First-principles data

Zn8S4Se3Te [#25], neutral S_Se (site 2 of 2), 32 atoms per supercell, pure elements as reference by GGA-PBEsol => formation energy -0.30 eV
Ti5Ge3 [#69], neutral H_i, titanium-rich, 32 atoms/cell by MACE-MPA-0 (machine-learned potential) => formation energy -1.10 eV
γ-tin(IV) nitride by HSE06 hybrid DFT (remark: doubtful) => hole mass (harmonic mean over directions) 1.144 m_e
Ga3RhLa [#107] by r2SCAN meta-GGA => volume 19.8 Å³/atom
Co5Mn [#123] by SevenNet-0 (machine-learned potential) => formation energy -0.01 eV/atom
β-chromium heminitride [#162] by optB88-vdW => density of states within about 0.4 eV of the Fermi level 1.116 states/eV per atom
HfTi4N [P-1], Fe substituting for Ti (14-fold site), 1 in 24 by GGA-PBEsol (remark: doubtful) => net spin moment of the cell 0.998 μB, largest spin moment on one atom 1.016 μB
LaBaTe2 [#160], Ca_Ba, 1 out of 7 by GGA-PBEsol => density of states within about 0.4 eV of the Fermi level 0.553 states/eV per atom
Ca2Ta2O7 [Fd-3m], Bi substituting for Ta, 1 in 8 by HSE06 hybrid DFT (remark: doubtful) => calculated widest gap near the Fermi level 2.175 eV
Sn4Fe [#124], (101) facet, 6.4 Å slab by r2SCAN meta-GGA => magnetic moment 0.32 μB/atom
In5Ga2As7 [P1], neutral Ga vacancy (site 2 of 2), 28-atom cell, from the pure elements by HSE06 hybrid DFT (remark: doubtful: it includes the strain energy of another functional's geometry) => formation energy 4.20 eV
SnHgCa, thin (10-10)-oriented layer, roughly 8 Å in thickness, outermost Hg sites occupied by Cd by HSE06 hybrid DFT => work function 4.04 eV
Ca2NBr [R-3m], (11-20) surface, 5.5 Å film by GGA-PBEsol => ionization potential 2.93 eV
In3Mg2 [#166], (0001) facet, 12.2 Å slab by PET-MAD-S 1.6 (machine-learned potential) => surface energy 0.47 J/m2
3R β-CuCNS [R3m], Sn substituting for S, 1 in 8 by HSE06 hybrid DFT => calculated widest gap near the Fermi level 1.312 eV, calculated gap between filled and empty levels 0.000 eV [experiment: CuCNS (β, R3m): optical gap = 3.6 eV (p-type, absorption edge at 345 nm, diffuse reflectance)]
NbNiSi2 [P4/nmm], neutral Si-on-Nb antisite, 32-atom cell, from the pure elements by GGA-PBEsol => formation energy 3.96 eV
La6C2N [C2/m], (010) surface, 5.5 Å film by HSE06 hybrid DFT => work function 2.61 eV
Bi2PdLa [#129], (100) facet, 9.3 Å slab by r2SCAN+SOC => work function 3.69 eV
ZnCuHf4 [#124], neutral Zn_Hf, supercell of 24 atoms by r2SCAN+D3(BJ) => density of states within about 0.4 eV of the Fermi level 0.912 states/eV per atom
L12-ordered CuAu3, Na_Cu, 1 out of 8 by r2SCAN meta-GGA => lattice constant a 4.026 Å, mean distance from the doped site to its 12 nearest neighbours 2.889 Å, change in volume per atom 1.079 %
AlGa3P2As2 [#38], neutral O_i, supercell of 32 atoms by r2SCAN meta-GGA => largest shift of a host atom 0.445 Å
Sn4Ir [#12], neutral V_Ir, iridium-rich, 30 atoms/cell by HSE06 hybrid DFT (remark: doubtful: it includes the strain energy of another functional's geometry) => formation energy 2.22 eV
CsLaTeS [P1] by PET-OMAD-S (machine-learned potential) => shear modulus (Hill average) 13.42 GPa, Young's modulus (Hill average) 34.67 GPa, highest zone-centre vibration of the computed cell 218.5 cm⁻¹, energy of mixing from CsLaS2 and CsLaTe2 in the R-3m structure -11.38 meV/atom, Poisson's ratio (Hill average) 0.291, longitudinal speed of sound in a polycrystal 3.053 km/s
LaLuO2 [#166], (11-20) facet, 8.4 Å slab by r2SCAN meta-GGA => work function 3.01 eV
Cu8P [#139], (100) facet, 7.6 Å slab by vdW-DF2 => density of states within about 0.2 eV of the Fermi level 0.249 states/eV per atom
NiSc2As [#38], (010) facet, 3.7 Å slab by BEEF-vdW => density of states within about 0.2 eV of the Fermi level 1.169 states/eV per atom
AlPSiS, neutral Si vacancy in a sheet, 48-atom cell by GGA-PBEsol => net spin moment of the cell 2 μB, largest spin moment on one atom 0.174 μB
ZnRb2P2Se6 [#2], Sb_Se (site 5 of 6), 1 out of 24 by SCAN+rVV10 => net spin moment of the cell 1.001 μB, largest spin moment on one atom 0.286 μB
GaAl6As7 [I-4m2] by TASK => calculated widest gap near the Fermi level 2.418 eV, calculated gap between filled and empty levels 2.418 eV
NiRhP [#189], (10-10) facet, 10.2 Å slab by GGA-PBEsol => surface energy 1.81 J/m2
MgLa2O4 [Cmce], (110) surface, 12.5 Å film by LAK (remark: doubtful: it includes the strain energy of another functional's geometry) => surface energy 1.47 J/m2
Mg2Pb2SnS5 [R3m] by r2SCAN meta-GGA => volume 22.6 Å³/atom